Computed values

Q: What does vdW-DF-cx give for ReV$_{2}$S$_{6}$ (space group Cm) (uniaxial [010] strain of +1.5%)?
A: The calculated band-gap energy is 0.00 eV.

Task: estimate the GGA-PBEsol result for TiRb$_{2}$Cl$_{5}$ (space group P4/mmm).
Answer: mean atomic volume 29.8 Å³ per atom

Q: What does GGA-PBEsol give for Y4Ag2ZnGa (space group R-3m) (+2.25% shear strain between [1-100] and [11-20])?
A: The calculated band-gap energy is 0.00 eV.

Task: estimate the GGA-PBEsol result for IrMn$_{3}$Ti$_{2}$Hf$_{2}$ (space group Pmmm) (+1.6% biaxial strain parallel to (100), zero out-of-plane strain).
Answer: net magnetic moment μ 0.15 μB per atom